Computed values

| formula | space group | functional | calculated E$_{gap}$ [eV] |
|---|---|---|---|
| monoclinic CdSe$_2$O$_5$ | No. 15 | DD-r2SCANH with spin-orbit coupling | 5.83 |